Calculated properties

| compound | symmetry | system | theory | computed minimum direct energy gap [eV] |
|---|---|---|---|---|
| scheelite-type zirconium orthosilicate | - | - | DD-PBE0 | 6.784 |
| SnZnS2 | R3m | +1.5% biaxial strain in the (0001) plane | HSE06 | 1.641 |
| tetragonal Cd3 N4 W1 | I-42m | - | r²SCAN | 2.064 |
| trigonal magnesium orthostannate | P-3m1 | - | HSE06 | 3.725 |
| tetragonal Be1 Mg1 Se2 | P-4m2 | - | LDA | 2.611 |
| rhombohedral Al3 N7 Sc4 | R3m | - | PBEsol | 1.325 |
| trigonal La1 O6 Pt1 Sb1 | P312 | - | HSE12 | 4.806 |
| PbSiTeO6 | P312 | - | DD-PBE0 | 4.764 |
| monoclinic Ge3 Hf1 O8 | C2/m | - | HSE06 | 3.956 |
| monoclinic Bi1 Li2 Sc1 Te4 | P2/m | in the unit cell of Li2YBiTe4 | rMS-RPBEl | 1.464 |
| tetragonal ordered Sc0.5Al0.5N | P-4m2 | - | r2SCANh | 4.107 |
| GeAs2Te4 | R-3m | -1.2% biaxial strain in the (0001) plane | HLE17 | 0.562 |
| orthorhombic Al3 As6 Ga2 In1 | Pmm2 | - | SCAN | 1.048 |
| tetragonal H2 Pd1 Rb2 | I4/mmm | in the unit cell of Cs2PdH2 | sX-LDA | 1.847 |
| monoclinic Ge1 Hf1 O8 Zr2 | C2/m | - | LDA | 2.120 |
| orthorhombic Al1 Ga1 In1 N3 | Pmm2 | - | HISS | 3.165 |